Computed values

According to DFT-r2SCAN, Au on Si's site next to B on Si's site in diamond cubic Si (Fd-3m) (charge 0, Cs but nearly C3v symmetry, atom: the defect's B, with 3 Si and 1 Au as neighbours) (remark: the ground state's spin is unsure; a nearby empty level may soften the modes too much; another spin is lower in r2SCAN) has an Einstein frequency along the stiffest axis (all other atoms fixed) of 583 cm⁻¹, an Einstein wavenumber along the intermediate principal axis (all other atoms fixed) of 546 cm⁻¹ and an Einstein wavenumber along the softest principal axis (all other atoms fixed) of 417 cm⁻¹.

According to PBEsol at r2SCAN's lattice, the V(C)-F(C) associate in 4H-SiC (4H polytype, charge +1, Cs symmetry, atom: the defect's F, with 1 Si as neighbours) has an Einstein frequency along the stiffest axis (all other atoms fixed) of 558 cm⁻¹.

At the DFT-r2SCAN level, the C(Si)-C(O) associate in α-quartz SiO2 (charge +1, C1 symmetry, atom: the defect's C with the shorter distance to its nearest O, with 2 O and 1 C as neighbours) shows an Einstein frequency along the stiffest axis (all other atoms fixed) of 1255 cm⁻¹, an Einstein wavenumber along the intermediate principal axis (all other atoms fixed) of 1199 cm⁻¹ and an Einstein wavenumber along the softest principal axis (all other atoms fixed) of 662 cm⁻¹.

According to DFT-r2SCAN, the N(O)-C(O) associate in m-HfO2 (charge +2, at a 3-fold site of O, C1 symmetry, atom: the defect's C, with 1 N and 2 Hf as neighbours) has an Einstein frequency along the stiffest axis (all other atoms fixed) of 1284 cm⁻¹, an Einstein wavenumber along the intermediate principal axis (all other atoms fixed) of 526 cm⁻¹ and an Einstein wavenumber along the softest principal axis (all other atoms fixed) of 369 cm⁻¹.